Simulation summary

Task: estimate the r2SCAN+rVV10 result for the (311) surface of Heusler Ni2ZrGa (Fm-3m) (no spin).
Answer: surface energy 2.26 J/m2

Task: estimate the r2SCAN+rVV10 result for the (010) surface of ScHf3S6 (C2/m).
Answer: surface energy 0.94 J/m2